DFT results

Within DFT-r2SCAN, an O atom (bonded to 1 In, 1 Ga and 1 Zn; 2.77 Å from the defect) at an O vacancy (charge +2; the missing O was bonded to 2 In and 1 Ga; nearest metals Ga at 2.4 Å, In at 2.5 Å, In at 2.5 Å, Ga at 3.0 Å and Zn at 3.1 Å) in InGaZnO$_{4}$ (amorphous) (remark: not checked against measurements; a learned potential made the glass; without the cell's charged background, about 0.2 eV higher per unit of positive charge; with the core hole its sign may differ) is found to have an initial-state oxygen 1s core-electron binding energy minus its mean value in the film without defects of 0.21 eV and an initial-state contribution to the O 1s binding energy shift, referenced to the same atom with no defect present of 0.40 eV.